single interstitial Ir atom in a-Ta₃N₅, total cell charge +1, mean over cells of the lowest-energy site by DFT (r2SCAN) (remark: this method missed its lab check; a learned potential made the glass) -> dNN of Ir 2.00 Å
single interstitial Ir atom in a-Zr₂Al₂O₇, total cell charge 0, mean over cells of the lowest-energy site by DFT (r2SCAN) (remark: this method missed its lab check; a learned potential made the glass) -> dNN of Ir 1.98 Å